Simulation summary

CaTlI3 in P21/m, sheet, 3 layers by vdW-DF-cx -> calculated energy gap 3.18 eV